First-principles data

* elementary step CH3CO* + * → CH2CO* + H* on Ru(10-15): rev-vdW-DF2 transition-state C–H bond length for the bond being broken 1.52 Å, absolute value of the transition-state imaginary frequency, frozen slab 897 1/cm, transition-state net Bader charge of the adsorbate -0.77 e, zero-point energy contribution to the forward activation barrier -0.14 eV